Computed values

[PBE0@PBE] CdCl2 (P-4m2), freestanding sheet, 5 layers thick: E_vac − E_CBM = 3.97 eV
[r2SCAN meta-GGA] LaB2O4Br (P-1): ρ = 4.475 g/cm³, average nearest-neighbor distance = 1.686 Å, cell length a = 4.247 Å, b = 6.660 Å, lattice constant c = 8.483 Å, ⟨d_NN⟩ for Br = 2.968 Å